Mg-doped Ir Σ5 (310)[001] symmetric tilt grain boundary (fcc), area per solute atom of 0.94 nm² by RPBE (remark: the same calculation in r2SCAN missed its lab check) → E$_{seg}$,min (from a bulk Ir substitutional site, negative if bound) -0.67 eV